Task: estimate the r2SCAN meta-GGA result for Pr2MgNi2 in P4/mbm.
Answer: Fermi-level density of states 0.66 per eV per atom

Q: What does r2SCAN meta-GGA give for Ga3Sn in Fm-3m?
A: The Fermi-level density of states is 0.45 per eV per atom.